Computed values

Hg2Ga2S5 in C2
functional: r2SCAN meta-GGA
donor level depth EC − ED (hydrogenic model): 17.4 meV
aB* of a hydrogen-like donor: 30.2 angstrom
ε_static (point-charge screening): 13.8

SrGeN2 in I-42d
functional: r2SCAN meta-GGA
donor level depth EC − ED (hydrogenic model): 23.99 meV
aB* of a hydrogen-like donor: 20.9 angstrom
ε_static (point-charge screening): 14.3

HgZn₂BeTe₄ in I4̄2m
functional: r2SCAN+rVV10
donor level depth EC − ED (hydrogenic model): 15.0 meV
aB* of a hydrogen-like donor: 39.4 angstrom
ε_static (point-charge screening): 12.2